Calculated properties

ordered Ba0.5Sr0.5ZrO3 (Amm2) was studied in PBEsol, where its lowest zone-center optical phonon frequency (negative if imaginary) equals -29.88 cm^-1, its average high-frequency dielectric constant equals 4.782 and its long-wavelength refractive index n_∞ averaged over polarisation directions equals 2.187. Sn6Ni2Co (I4/mmm) was studied in SevenNet-0 (machine-learned potential), where its lowest zone-center optical phonon frequency (negative if imaginary) equals 41.70 cm^-1. half-Heusler yttrium palladium bismuthide (F-43m) was studied in r²SCAN, where its lowest zone-center optical phonon frequency (negative if imaginary) equals 126.4 cm^-1. GeSi3 (P-4m2) was studied in PET-OMAD-S (machine-learned potential), where its lowest zone-center optical phonon frequency (negative if imaginary) equals 115.0 cm^-1. AlGa5N6 (Cm) was studied in MACE-MPA-0 (machine-learned potential), where its lowest zone-center optical phonon frequency (negative if imaginary) equals 138.0 cm^-1. Within non-SCC DFTB (tight binding), 2H-silicon carbide (+1.5% (0001) biaxial strain) is found to have a lowest zone-center optical phonon frequency (negative if imaginary) of 267.9 cm^-1. A sheet of ScSbSe2Te was studied in WC, where its lowest zone-center optical phonon frequency (negative if imaginary) equals 55.52 cm^-1. Within GFN1-xTB (tight binding), ordered AgBr0.5I0.5 (R3m) is found to have a lowest zone-center optical phonon frequency (negative if imaginary) of 28.52 cm^-1. Within PBE, PdMoGe (P4/nmm) is found to have a lowest zone-center optical phonon frequency (negative if imaginary) of 75.50 cm^-1. gamma-MoC (P-6m2) (at 12 GPa) was studied in PBE, where its lowest zone-center optical phonon frequency (negative if imaginary) equals 558.4 cm^-1. Within revPBE, AgInPCl (P3m1) (+4.5% biaxial strain in the (10-10) plane, other dimensions held) is found to have a lowest zone-center optical phonon frequency (negative if imaginary) of 23.08 cm^-1. cubic lead hafnate was studied in PBE, where its lowest zone-center optical phonon frequency (negative if imaginary) equals -103.8 cm^-1. Within PET-OMat-S (machine-learned potential), NbVCN (P3m1) is found to have a lowest zone-center optical phonon frequency (negative if imaginary) of 185.8 cm^-1. Within SevenNet-0+D3(BJ) (machine-learned potential), ordered Ga0.5Al0.5As0.5Sb0.5 (Pmm2) is found to have a lowest zone-center optical phonon frequency (negative if imaginary) of 73.19 cm^-1. Within SevenNet-0 (machine-learned potential), ordered Ta0.5Nb0.5V2 (F-43m) is found to have a lowest zone-center optical phonon frequency (negative if imaginary) of 79.26 cm^-1. Within r²SCAN, cooperite (platinum(II) sulfide) (under biaxial strain of +1.5% in the (001) plane, other dimensions fixed) is found to have a lowest zone-center optical phonon frequency (negative if imaginary) of 106.3 cm^-1.